At the HSE06 on r²SCAN geometries level, a Ga atom (bonded to 5 O; 3.98 Å from the defect) at an O vacancy (charge 0; the missing O was bonded to 1 In, 1 Ga and 1 Zn; nearest metals In at 1.8 Å, Zn at 1.9 Å, Ga at 2.3 Å, In at 2.9 Å and In at 3.5 Å) in InGaZnO₄ in the amorphous state (remark: such values missed their lab check; a learned potential made the glass) shows a ⁷¹Ga NMR quadrupolar coupling parameter C_Q of -26.8 MHz.
According to LAK on r²SCAN geometries, a Ga atom (bonded to 4 O; 3.65 Å from the defect) at an O vacancy holding one H (charge +1; as H on metal; the missing O was bonded to 1 In, 1 Ga and 2 Zn; nearest metals Ga at 1.8 Å, Zn at 1.9 Å, In at 2.4 Å, Zn at 2.6 Å and Ga at 3.6 Å) in amorphous In-Ga-Zn oxide (In:Ga:Zn = 1:3:2) (remark: such values missed their lab check; a learned potential made the glass; the sign means little, as η is near 1) has a ⁷¹Ga NMR quadrupolar coupling parameter C_Q of -15.6 MHz.
At the HSE06 on r²SCAN geometries level, a Ga atom (bonded to 5 O; 3.45 Å from the defect) at an O vacancy (charge +2; the missing O was bonded to 1 In and 2 Ga; nearest metals In at 2.2 Å, Ga at 2.7 Å, Ga at 2.8 Å, In at 3.3 Å and Ga at 3.5 Å) in amorphous In-Ga-Zn-O (In:Ga:Zn = 1:4:1) (remark: such values missed their lab check; a learned potential made the glass) shows a ⁷¹Ga NMR quadrupolar coupling parameter C_Q of 16.2 MHz.
At the HSE06 on r²SCAN geometries level, a Ga atom (bonded to 4 O; 3.86 Å from the defect) at an O vacancy holding two H (charge +2; as one H on metal and a hydroxyl; the missing O was bonded to 4 Ga; nearest metals Ga at 1.8 Å, Ga at 2.1 Å, Ga at 2.2 Å, Ga at 2.4 Å and Ga at 3.3 Å) in Ga₂O₃ in the amorphous state (remark: such values missed their lab check; a learned potential made the glass) shows a ⁷¹Ga NMR quadrupolar coupling parameter C_Q of 12.1 MHz.
According to LAK on r²SCAN geometries, a Ga atom (bonded to 5 O; to 4 O without the defect; 3.49 Å from the defect) at interstitial H (charge -1; as H on metal; nearest metals Zn at 1.6 Å, In at 1.8 Å, In at 3.2 Å, In at 3.4 Å and Ga at 3.5 Å) in amorphous In-Ga-Zn-O (In:Ga:Zn = 2:1:1) (remark: such values missed their lab check; a learned potential made the glass; usually not the lowest form at this charge; includes a lasting rearrangement of the glass) has a ⁷¹Ga NMR quadrupolar coupling parameter C_Q of 15.8 MHz.
According to LAK on r²SCAN geometries, a Ga atom (bonded to 4 O; 3.46 Å from the defect) at interstitial H (charge -1; as H on metal; nearest metals In at 1.8 Å, In at 2.1 Å, Zn at 2.6 Å, Ga at 3.1 Å and In at 3.2 Å) in amorphous In-Ga-Zn-O (In:Ga:Zn = 3:1:2) (remark: such values missed their lab check; a learned potential made the glass; usually not the lowest form at this charge) has a ⁷¹Ga NMR quadrupolar coupling parameter C_Q of 7.8 MHz.
At the r²SCAN level, a Ga atom (bonded to 4 O and 1 H; to 4 O without the defect; 1.83 Å from the defect) at interstitial H (charge -1; as H on metal; nearest metals Ga at 1.7 Å, Ga at 1.8 Å, Ga at 2.3 Å, Ga at 2.8 Å and In at 3.3 Å) in amorphous InGaO_x (In/Ga = 1/5) (remark: such values missed their lab check; a learned potential made the glass; usually not the lowest form at this charge) shows a ⁷¹Ga NMR quadrupolar coupling parameter C_Q of -18.5 MHz and an asymmetry η_Q of the quadrupole coupling tensor of 0.31.
According to HSE06 on r²SCAN geometries, a Ga atom (bonded to 5 O; 2.70 Å from the defect) at interstitial H (charge -1; as H on metal; nearest metals In at 1.7 Å, In at 2.0 Å, Ga at 2.6 Å, Ga at 2.7 Å and Ga at 3.5 Å) in amorphous In-Ga-Zn-O (In:Ga:Zn = 3:2:1) (remark: such values missed their lab check; a learned potential made the glass; usually not the lowest form at this charge) has a ⁷¹Ga NMR quadrupolar coupling parameter C_Q of -26.2 MHz.
At the r²SCAN level, a Ga atom (bonded to 5 O at 1.85 to 2.09 Å) in amorphous GaZnO_x (Ga/Zn = 5/1) (defect-free, melt-quenched sample 2) (remark: such values missed their lab check; a learned potential made the glass) shows a ⁷¹Ga NMR quadrupolar coupling parameter C_Q of -23.5 MHz and an asymmetry η_Q of the quadrupole coupling tensor of 0.18.
According to r²SCAN, a Ga atom (bonded to 4 O and 1 H; to 4 O without the defect; 1.78 Å from the defect) at an O vacancy holding two H (charge +2; as one H on metal and a hydroxyl; the missing O was bonded to 3 Ga; nearest metals Ga at 1.6 Å, Ga at 2.0 Å, Ga at 2.7 Å, Ga at 3.4 Å and Ga at 3.4 Å) in amorphous Ga-Zn oxide (Ga:Zn = 2:1) (remark: such values missed their lab check; a learned potential made the glass; includes a lasting rearrangement of the glass) has a ⁷¹Ga NMR quadrupolar coupling parameter C_Q of 23.5 MHz and an asymmetry η_Q of the quadrupole coupling tensor of 0.45.
According to r²SCAN, a Ga atom (bonded to 4 O; 2.23 Å from the defect) at an O vacancy (charge +2; the missing O was bonded to 2 Ga and 1 Zn; nearest metals Zn at 1.9 Å, Ga at 2.2 Å, Zn at 2.5 Å, Zn at 2.6 Å and Ga at 2.9 Å) in amorphous In-Ga-Zn oxide (In:Ga:Zn = 1:1:2) (remark: such values missed their lab check; a learned potential made the glass; includes a lasting rearrangement of the glass) has a ⁷¹Ga NMR quadrupolar coupling parameter C_Q of 29.8 MHz and an asymmetry η_Q of the quadrupole coupling tensor of 0.33.
According to HSE06 on r²SCAN geometries, a Ga atom (bonded to 5 O; 3.64 Å from the defect) at an O vacancy (charge 0; the missing O was bonded to 4 Ga; nearest metals Ga at 1.8 Å, Ga at 2.1 Å, Ga at 2.3 Å, Ga at 2.3 Å and Ga at 3.2 Å) in amorphous InGaO_x (In/Ga = 1/2) (remark: such values missed their lab check; a learned potential made the glass) has a ⁷¹Ga NMR quadrupolar coupling parameter C_Q of -16.4 MHz.